DFT results

formula & symmetry & case & theory & remark & ω_max(Γ) [1/cm] \\
\hline
YZnGa3 & I4mm & - & HSE06 & without LO-TO splitting & 266 \\
As3Ga5PSb & #160 & [11-20] axis strained uniaxially by +0.75% & PET-OMat-S (machine-learned potential) & without LO-TO splitting & 336 \\
cobalt diantimonide & #140 & - & r2SCAN & without LO-TO splitting & 160 \\
Al3Mo2 & #43 & - & PET-OMAD-S (machine-learned potential) & without LO-TO splitting & 451 \\
Pd3V & #221 & biaxial ε∥ = +0.8%, (111) plane & PBEsol & not the ground state; without LO-TO splitting & 220 \\
Au3V & #221 & - & optB88-vdW & without LO-TO splitting & 161 \\
AuGaSe2 & #1 & in the AuGaTe2 lattice & HSE06+D3(BJ) & without LO-TO splitting & 278 \\
half-Heusler ZrIrAs & F-43m & - & r2SCAN & without LO-TO splitting & 221 \\
AgRu2 & #187 & - & PET-OMat-S (machine-learned potential) & without LO-TO splitting & 283 \\
Pb3Si5 & I-42m & - & LDA & without LO-TO splitting & 444 \\
PbTe2 & #58 & - & PBEsol & without LO-TO splitting & 179 \\
Ti3VCN3 & R3m & - & PBEsol & without LO-TO splitting & 689 \\
CsRbH2S2 & Pm & +1.5% biaxial strain in the (100) plane, other dimensions held & PET-OMat-S (machine-learned potential) & without LO-TO splitting & 2602 \\
CdHgSSe & R3m & - & Stillinger-Weber (force field) & without LO-TO splitting & 357 \\
CdHg3Te5Zn & #160 & - & r2SCAN & without LO-TO splitting & 178 \\
InGa3P3Sb & P3m1 & at 1 GPa & SOGGA & without LO-TO splitting & 372 \\
AgCs2Se4Ta & #70 & [010] axis strained uniaxially by +2% & r2SCAN & without LO-TO splitting & 281 \\
MoPd3 & #139 & - & EAM (force field) & without LO-TO splitting & 202 \\
LaSiZn & #194 & - & HISS & without LO-TO splitting & 335 \\
LaPdSn & P-6m2 & - & PBEsol & without LO-TO splitting & 176 \\
Al2CuLiS4 & #82 & in the LiCuAl2Se4 lattice & LDA & without LO-TO splitting & 376 \\
AuI2Li4N & #71 & - & PBEsol+U & without LO-TO splitting & 667 \\
CMgY3 & #221 & [110] axis strained uniaxially by +1% & HSE06 & without LO-TO splitting & 280 \\
lanthanum ditelluride & #12 & [100] axis strained uniaxially by +0.75% & PBEsol & without LO-TO splitting & 151 \\